According to r2SCAN, Ni$_2$ZnGe$_3$ (Pn$\bar{3}$m) has a bulk modulus of 125 GPa.
According to r2SCAN+rVV10, Ag3TiTaS6 (P3) has a shear modulus of 13 GPa and a Young's modulus of 36 GPa.
According to r2SCAN, HgZr$_4$N$_3$ (P6$_3$/mmc) (spin polarization neglected) has a density of 8.58 g/cm³, a cohesive energy of 6.17 eV/atom and a states at Fermi level of 0.421 per eV per atom.
At the r2SCAN level, TiW$_2$MnFe$_5$Al$_3$(105) (I$\bar{4}$m2) (spin polarization neglected) (remark: may be polar) shows a surface energy of 3.74 J/m2.
According to r2SCAN, Ni$_{20}$GaSn$_2$B$_6$(100) (Fm$\bar{3}$m) (spin polarization neglected) has a surface energy of 2.24 J/m2.
At the r2SCAN+U level, MnGeO4 (Cmmm) shows a bulk modulus of 251 GPa.
According to r2SCAN, Cu$_{15}$CdZnB$_{15}$S$_{32}$(01$\bar{1}$) (P1) has a surface energy of 0.37 J/m2.
According to r2SCAN, interstitial H in Ta4C3N (I4/mmm) has a binding energy of one added H atom of -2.28 eV, a volume that one added H atom takes up of 3.8 Å³ and a change of the cell's net moment with one H atom added of 0.00 μB.
According to r2SCAN, HgSi$_7$(P$_2$O$_7$)$_8$ (P$\bar{3}$) has a density of 3.16 g/cm³, an energy above competing phases of 48 meV/atom and a cohesive energy of 5.42 eV/atom.
According to r2SCAN, Sr$_3$Cl$_2$F$_4$ (I4/mmm) has a formation energy of -3.82 eV/atom.
At the r2SCAN level, ThCu4Au (F-43m) shows a volume of 15.6 Å³/atom.
According to r2SCAN, Co3GeSi2 (P6/mmm) has a density of 6.73 g/cm³, an energy above competing phases of 98 meV/atom, a cohesive energy of 4.80 eV/atom and a states at Fermi level of 0.29 per eV per atom.
At the PBE0 level, Ag$_3$CrF$_6$ (R$\bar{3}$c) shows a calculated band gap of 4.05 eV.
At the r2SCAN level, SrTh$_2$(CN$_2$)$_2$N$_2$ (R$\bar{3}$m) shows a volume of 16.7 Å³/atom.
At the r2SCAN level, ZnGa$_2$GeAsP$_3$ (P2$_1$2$_1$2$_1$) shows a bulk modulus of 82 GPa.
According to the study of a defect (r2SCAN, against HSE06's band edges), an interstitial Cl atom in ScAlO$_3$ (R3c) has a defect's formation energy in mid-gap, under the growth that favours it of 7.32 eV and a mid-gap cost of interstitial Cl from its element of 6.12 eV.
According to a fit to the RPA's screening (on r2SCAN's bands), CsLaZnTe$_3$ (Cmcm) has an inverse range of the screening of 1.13 Å⁻¹.
At the r2SCAN+rVV10 level, NiCrTe$_4$ (C2/m) shows a density of 6.93 g/cm³, an energy above competing phases of 37 meV/atom, a cohesive energy of 3.39 eV/atom and a states at Fermi level of 0.37 per eV per atom.
According to r2SCAN, Hf$_2$Zr$_3$N$_4$ (P$\bar{3}$m1) has a formation energy of -1.73 eV/atom.
At the r2SCAN level, Hf$_3$AsN$_3$ (C2/m) (elements: metals) (remark: another defect is cheaper) shows an energy of the cheapest swap of two unlike atoms of 8.93 eV.
At the r2SCAN+rVV10 level, LiSbTe$_2$ (P$\bar{3}$m1) shows a volume of 28.2 Å³/atom.
According to HSE06, CsInSe$_2$ (C2/c) has a calculated least direct gap of 2.96 eV.
At the a learned potential, on a structure that the potential relaxed and DFT didn't level, Ca$_3$MoTc$_4$O$_{20}$ (C2/c) shows a volume by a learned potential, on a structure that it relaxed and DFT didn't of 14.35 Å³ per atom, a formation energy by a learned potential, on a structure that it relaxed and DFT didn't of -1.958 eV per atom and an energy above rivals by a learned potential, on a structure that it relaxed and DFT didn't of 46 meV per atom.
According to r2SCAN, Mo3O2S4 (Cm) has a formation energy of -1.30 eV/atom.
At the r2SCAN level, Ni$_2$GaGe (P2$_1$) shows a bulk modulus of 159 GPa.
According to r2SCAN+rVV10, against HSE06's band edges, Ge incorporated on the As sublattice in LiGaAl$_2$As$_2$Se$_2$ (P$\bar{4}$m2) has a dopant acceptor level above the valence-band top of 0.74 eV and a defect's deepest level, from the nearer band edge of 0.74 eV.
According to r2SCAN+D4, AlZrTe$_3$Cl (P$\bar{3}$m1) has a volume of 31.9 Å³/atom.
According to r2SCAN, InAlBi$_2$(102) (I$\bar{4}$2d) has an adsorption energy of whole CO2 in r2SCAN of -0.37 eV.
At the r2SCAN level, Ni2VSn (I4/mmm) shows a density of 7.44 g/cm³, a cohesive energy of 4.39 eV/atom and a states at Fermi level of 0.401 per eV per atom.
At the HSE06 level, PbSn3(SO4)4F8 (P1) shows a calculated least direct gap of 3.50 eV.
At the HSE06 level, BiMg$_2$VO$_6$ (Pnma) shows a magnetic moment of 0.00 μB/atom.
According to r2SCAN, a neutral Ge vacancy in Ga2Ge2AsTe (P-3m1) has a change of the net moment by a vacancy of 0.00 μB.